DFT results

| compound | space group | system | method | remark | result | experiment |
|---|---|---|---|---|---|---|
| Bi2Pd | Fm-3m | - | LDA | - | density of states within about 0.2 eV of the Fermi level 0.323 states/eV per atom; mean Fermi velocity 8.381 10⁵ m/s | - |
| P2Te5 | C2/m | lattice parameters set to As2Te5 values | LDA | without LO-TO splitting | highest zone-center phonon 258 cm⁻¹ | - |
| VWGe4 | C2/m | - | r2SCAN+SOC | - | theoretical band gap 0.00 eV | - |
| Zr2GaN | Cm | - | HSE06 | - | volume 16.0 Å³ per atom | - |
| InAl3N2As2 | P3m1 | +1% biaxial strain in the (11-20) plane | AM05 | - | density of states within about 0.2 eV of the Fermi level 0.093 states/eV per atom | - |
| Rb2ZnCl2Br2 | I4/mmm | - | HSE06 | doubtful | hole mass (harmonic mean over directions) 1.999 m_e | - |
| W2AgCuAl8 | P312 | - | WC | - | theoretical band gap 0.00 eV | - |
| WVS3Te | P3m1 | - | r2SCAN+D3(BJ) | - | volume 19.4 Å³ per atom | - |
| CrGa2S4 | P-3m1 | -0.75% biaxial strain in the (0001) plane | r2SCAN+rVV10 | - | magnetic moment 0.55 μB per atom | - |
| CsTlO2 | R-3m | (0001) in-plane biaxial strain of -1.5% | r2SCAN+D3(BJ)-ATM | - | energy relative to the unstrained cell 4.895 meV/atom; mean in-plane stress, positive in tension -2.951 GPa | - |
| SnPbC3Si3 | Pm | - | r2SCAN | - | bulk modulus 65 GPa | - |
| zinc blende ZnO | - | -0.8% [110] uniaxial strain | PBEsol | - | theoretical smallest direct gap 0.602 eV | unstrained ZnO (zinc blende, F-43m): band gap = 3.27 eV |
| V2WTi2 | R-3m | - | PBEsol | - | density of states within about 0.2 eV of the Fermi level 1.459 states/eV per atom; shear modulus (Hill average) 39.75 GPa; Young's modulus (Hill average) 111.2 GPa; elastic constant C11 242.4 GPa; elastic constant C12 139.2 GPa; elastic constant C13 168.7 GPa | - |
| PtIr2Cu | P4/mmm | - | PBEsol | - | elastic constant C44 165.9 GPa; Drude plasma energy (mean over directions) 7.031 eV; Drude plasma energy (in the basal plane) 7.388 eV; Drude plasma energy (along c) 6.258 eV; resistivity times mean free path, ρλ (mean over directions) 5.566 10⁻¹⁶ Ω m²; resistivity times mean free path, ρλ (in the basal plane) 5.128 10⁻¹⁶ Ω m² | - |
| Zr3S4Te2 | P3m1 | - | HSE06+D3(BJ) | - | density of states within about 0.2 eV of the Fermi level 0.159 states/eV per atom; shear modulus (Hill average) 28.71 GPa; Young's modulus (Hill average) 69.87 GPa; elastic constant C11 116.2 GPa; elastic constant C12 22.87 GPa; elastic constant C13 13.83 GPa | - |
| Li4SrAs2 | R-3m | - | PBEsol | - | elastic constant C13 10.74 GPa; elastic constant C33 85.72 GPa; elastic constant C44 26.67 GPa; Poisson's ratio (Hill average) 0.165; longitudinal speed of sound in a polycrystal 5.018 km/s; transverse speed of sound in a polycrystal 3.177 km/s | - |
| Ga2NAs | P3m1 | +0.5% biaxial strain in the (0001) plane | PBEsol | - | density of states within about 0.2 eV of the Fermi level 0.138 states/eV per atom; Drude plasma energy (mean over directions) 2.565 eV; Drude plasma energy (in the basal plane) 2.843 eV; Drude plasma energy (along c) 1.892 eV; resistivity times mean free path, ρλ (mean over directions) 43.22 10⁻¹⁶ Ω m²; resistivity times mean free path, ρλ (in the basal plane) 34.78 10⁻¹⁶ Ω m² | - |
| Mg3Rh2PtIn3 | P-62m | - | HSE06 | - | formation energy -0.59 eV per atom | - |
| Mn3Pb | Cmcm | - | SevenNet-0 (machine-learned potential) | - | formation energy 0.43 eV per atom | - |
| MnAlSn | Pnma | +1.6% biaxial (001) strain at constant perpendicular cell length | HSE06 | - | mean distance to the nearest neighbour 2.621 Å; shortest distance from Mn to its first shell of neighbours 2.600 Å; longest distance from Mn to its first shell of neighbours 3.311 Å | - |
| alpha-Mg2C3 | - | - | r2SCAN | - | static dielectric constant 10.2 | - |
| TiGeO4 | I-4m2 | -1.2% biaxial strain in the (110) plane | r2SCAN | - | lowest optical phonon at the zone centre (negative if imaginary) 191.9 cm⁻¹; mean electronic relative permittivity 4.843; long-wavelength refractive index (mean over directions) 2.201 | - |
| MgHg2O3 | P3m1 | - | r2SCAN0 | - | theoretical band gap 0.96 eV | - |
| Sc3Zn2Sn | P4/mmm | - | vdW-DF2 | - | density of states within about 0.2 eV of the Fermi level 0.708 states/eV per atom | - |